Simulation summary

Ge at the bcc Mo Σ9 (114)[1-10] symmetric tilt GB, lowest-energy site, one solute atom per 0.84 nm²
functional: DFT (r2SCAN)
shortest Ge-Mo distance from the solute: 2.57 Å
Bader charge of the Ge solute: -0.79 e
Voronoi volume of the Ge solute: 14.8 Å³

wurtzite GaN with Ca on 33.3% of the cation sites and Ta on 16.7% of the cation sites, stress-free, one quasi-random Ga24Ca16Ta8N48 cell, single domain
functional: DFT (LDA)
remark: the same calculation in r2SCAN+rVV10 missed its lab check; uncertain, as one strain is very soft; functionals disagree widely
piezoelectric constant d33: 29.1 pm/V

amorphous Al2O3 film surface with an areal OH density of 7.2/nm², reaction [C4H10O3P]* + Mo(cht)(CO)3 → [C4H10O3P]Mo(cht)(CO)2* + CO (Mo(cht)(CO)3 = tricarbonyl(cycloheptatriene)molybdenum) at a full inhibitor layer of butylphosphonic acid (bound by BuPO3H2 + OH* → PC4H10O3* + H2O; 5.4 per nm²), in-plane cell area 1.11 nm², pressure of the gas 10 Pa
functional: transition-state theory on rev-vdW-DF2//r²SCAN+rVV10
remark: not checked against measurements; a higher saddle may lie on the way; from a constrained structure, not a true saddle; one patch of a glass that a learned potential made; the reference layer relaxed to a lower form; the slab has a lower form; with estimated vibrations
Arrhenius activation energy of the reaction from the adsorbed state (250 °C): 2.95 eV
log10 of the rate constant of the reaction from the adsorbed state in s⁻¹ (250 °C): -16.6
log10 of the reverse rate constant in s⁻¹ (250 °C): 9.2
log10 of the reaction probability per collision (250 °C): -29.3

the transition state for diffusion of S into the Al/Sc-terminated Al3Sc(111) surface, 1.1 S atoms/nm², between its most stable site up to 2.15 Å deep and that 2.15 to 4.3 Å deep
functional: rev-vdW-DF2
remark: the saddle leads to a state with a displaced host atom
vibrational frequency of S in the fixed host (lower of two modes across the path): 278 cm⁻¹
vibrational frequency of S in the fixed host (higher of two modes across the path): 373 cm⁻¹

amorphous phase of In-Ga-Zn-O with 2:1:1 cation stoichiometry, H atom (of a hydroxyl; nearest O at 0.996 and 1.68 Å; its O has Zn at 2.02 Å (which has 4 O), Zn at 2.09 Å (5 O), In at 2.17 Å (6 O)) at interstitial H (charge +1; as a hydroxyl; nearest metals Zn at 2.4 Å, In at 2.6 Å, Zn at 2.6 Å, Ga at 2.7 Å and In at 2.8 Å)
functional: DFT (r2SCAN)
remark: such values missed their lab check, which had only other elements; a learned potential made the glass; includes a lasting rearrangement of the glass
quadrupole coupling C_Q of ²H: 0.199 MHz
field-gradient asymmetry η: 0.03

gaseous Si2Br6, name: hexabromodisilane
functional: ωB97M-V without VV10//ωB97X-D3(BJ)
dipole moment: 0.00 D
mean static electronic polarizability: 26.3 Å³

Ge (Fd-3m), recoiling Ge atom, bonded to 4 Ge, 144-atom cell at 0 K, kicked about 3° off [-1-1-1], 69° from pointing at a bonded neighbour, on a line that passes 2.1 Å from the Ge atom 4.2 Å ahead
functional: r²SCAN molecular dynamics
greatest kinetic energy of any other atom (after a recoil of 6.91 eV): 1.8 eV
greatest kinetic energy of any other atom (after a recoil of 8.29 eV): 2.5 eV
greatest kinetic energy of any other atom (after a recoil of 9.09 eV): 2.6 eV
greatest kinetic energy of any other atom (after a recoil of 9.95 eV): 0.2 eV

GaN(0001) surface with 3/4 ML OH and 1/4 ML H2O atop Ga, after substitution of Cl for 2.9 OH per nm², reaction OH(surface) + 1/2 Cl2(g) → Cl(surface) + 1/2 O2(g) + 1/2 H2(g), in-plane supercell area: 1.05 nm2
functional: rev-vdW-DF2//r²SCAN+rVV10
remark: not checked against measurements; the polar slab has an unscreened field; the starting surface has a lower form
mean reaction energy (from zero up to this coverage): 1.03 eV

amorphous phase of In-Ga-Zn-O with 1:3:6 cation stoichiometry, O atom (bonded to 1 Ga and 3 Zn at 1.88 to 2.19 Å), defect-free, melt-quenched sample 3
functional: r²SCAN with semicore states
remark: such values missed their lab check; a learned potential made the glass
quadrupole coupling C_Q of ¹⁷O: 2.52 MHz

amorphous phase of In-Ga-Zn-O with 5:1:3 cation stoichiometry, O atom (of a hydroxyl; neighbours In at 2.21 Å (which has 6 O), In at 2.33 Å (6 O), In at 2.44 Å (5 O); H at 1.005 Å; 1.01 Å from the defect) at interstitial H (charge +1; as a hydroxyl; nearest metals In at 2.5 Å, In at 2.6 Å, In at 2.7 Å, In at 2.7 Å and In at 3.0 Å)
functional: DFT (r2SCAN)
remark: not checked against measurements; a learned potential made the glass; without the cell's charged background, about 0.2 eV higher per unit of positive charge; with the core hole its sign may differ
initial-state O 1s binding-energy shift (relative to its element's mean in the defect-free film): 1.21 eV
initial-state O 1s binding-energy shift (relative to the same atom without the defect): 0.91 eV

melt-quenched amorphous InGaZnO4 (quench rate 3 K/ps), Zn atom (neighbours O at 1.92, 1.99, 1.99 and 2.11 Å; H at 1.88 Å; nearest metal Zn at 2.78 Å; 1.88 Å from the defect) at interstitial H (charge 0; as H on metal; nearest metals Zn at 1.8 Å, Zn at 1.9 Å, In at 2.5 Å, Ga at 2.8 Å and Zn at 3.4 Å)
functional: LAK on r²SCAN geometries
remark: a learned potential made the glass; the structure isn't a minimum in HSE06; the isotropic part lacks core polarization; this form is never the stable one in HSE06
isotropic ⁶⁷Zn hyperfine coupling: -38.3 MHz
principal ⁶⁷Zn hyperfine value (smallest in size): -26.4 MHz
principal ⁶⁷Zn hyperfine value (middle in size): -37.8 MHz
principal ⁶⁷Zn hyperfine value (largest in size): -50.6 MHz

aqueous reaction H3PO4 + [Al(OH)3(NH2)]⁻ → NH3 + [P(O)(OH)2(OAl(OH)3)]⁻, non-ionized species at 1 mol·L⁻¹ in pure water, solvent not modeled explicitly
functional: PBE0-D3(BJ)/SMD//B3LYP-D4
remark: checked against only a few measurements
Gibbs energy of reaction at 25 °C: -133.7 kJ/mol